DFT-PBEsol gives the (100) surface of TaNb2Mo3 (Cmm2) (9.6 Å film) a work function of 3.89 eV.
SG4 gives MgBa2AsSb(100) (Cmc21) (4.7 Å thick film) a calculated energy gap of 1.10 eV.
DFT-PBEsol predicts that Co6PtFe2 (C2/m) has a near-Fermi-level density of states (DOS, window half-width ≈ 0.4 eV) of 1.128 states/eV per atom, a spin polarisation of the electronic states near the Fermi level of -44.48 % and a highest spin magnetic moment among all atomic sites of 2.598 μ_B.
HISS gives the (10-10) surface of Sc3ZnAl3Ge2 (P-62m) (5.9 Å film) a near-Fermi-level density of states (DOS, window half-width ≈ 0.2 eV) of 0.277 states/eV per atom.
DFT (LDA) predicts that SnGa2In(100) (P4/nmm) (4.9 Å thick film) (remark: doubtful) has a near-Fermi-level density of states (DOS, window half-width ≈ 0.2 eV) of 0.533 states/eV per atom.
DFT-PBEsol gives CrMo6TiN8 (P-1) (remark: doubtful: it relaxed to a cell whose proportions differ from the given one's by over 8%) a near-Fermi-level density of states (DOS, window half-width ≈ 0.4 eV) of 0.420 states/eV per atom.
DFT-r2SCAN predicts that a neutral Y-site vacancy (next to 2 N and 4 O) in Y3NO3 (R-3m) (28-atom cell, chemical potentials of the pure elements) has an energy of formation of 9.83 eV.
DFT-r2SCAN gives neutral Au on the Sc site in AlZn2Au4Sc (R-3m) (32-atom cell, chemical potentials of the pure elements) an energy of formation of 2.17 eV.
mBEEF gives the (100) surface of HfCo2B2 (I4/mmm) (6.8 Å film) a near-Fermi-level density of states (DOS, window half-width ≈ 0.2 eV) of 0.535 states/eV per atom.
DFT-PBEsol gives NiEr2BaO5(100) (Immm) (5.5 Å thick film) (remark: doubtful) a magnetization M of 0.52 μB per atom.
DFT-r2SCAN gives P substituting for N in Ba2RhAgN (P4/mmm) (1 in 6) a near-Fermi-level density of states (DOS, window half-width ≈ 0.4 eV) of 0.399 states/eV per atom.
rVV10 predicts that TaInOBr4 (C2) (remark: without LO-TO splitting) has a highest-frequency Γ mode without LO–TO splitting of 407 1/cm.
BLYP+SOC gives Bi incorporated on the Se sublattice (next to 6 Pb) in Pb2MgSe3 (P-3m1) (1 of 12 replaced) (remark: doubtful: it includes the strain energy of another functional's geometry) a substitution energy of 2.09 eV.
DFT-r2SCAN gives Br incorporated on the Cl sublattice in elpasolite YbNaCs2Cl6 (1 of 24 replaced) a near-Fermi-level density of states (DOS, window half-width ≈ 0.4 eV) of 1.549 states/eV per atom.
DFT-PBEsol predicts that the (100) surface of Ni5Ga2Sb (I4/mmm) (7.5 Å film) has a work function of 4.66 eV.
DFT (LDA) gives Zn4Mg2SeS4Te (Cm) (remark: doubtful: it includes the strain energy of another functional's geometry) a mixing energy relative to Mg2Zn4Se5Te and Mg2Zn4S5Te in the Cm structure of -5.764 meV atom⁻¹.
DFT-PBEsol gives ZnIrZr2(010) (P21/m) (6.5 Å thick film) a calculated energy gap of 0.00 eV.
DFT-PBEsol predicts that YMg2(001) (I41/amd) (6.9 Å thick film) has a near-Fermi-level density of states (DOS, window half-width ≈ 0.2 eV) of 1.019 states/eV per atom.
DFT-PBEsol gives Ga incorporated on the Sn sublattice (next to 12 Nb) in Sn3Nb10Ta2As (Pmmm) (1 of 6 replaced) a substitution energy of 0.18 eV.
SevenNet-l3i5 (machine-learned potential) gives a neutral Ni-site vacancy in Cu2NiRh (R-3m) (36-atom cell, chemical potentials of the pure elements) an energy of formation of 1.42 eV.
OFR2 predicts that CrW2V5 (I4/mmm) has a near-Fermi-level density of states (DOS, window half-width ≈ 0.4 eV) of 1.153 states/eV per atom.
DFT-r2SCAN gives the (0001) surface of MoPt3Ni3 (P63/m) (6.4 Å film) an average distance from each atom to its closest neighbor of 2.528 Å, a geometric slab thickness excluding atomic radii of 4.385 Å and a shortest interatomic distance of 2.471 Å.
DFT-PBEsol predicts that Ac2S2Te(11-20) (P-3m1) (9.7 Å thick film) has an electron affinity (EA) of 2.51 eV.
DFT-r2SCAN gives CdPb4S5(100) (Immm) (4.1 Å thick film) (remark: doubtful: the cells may differ in a second way, such as a distortion that only some of them made, so their differences needn't come from the stated change) an ionization energy of 5.07 eV.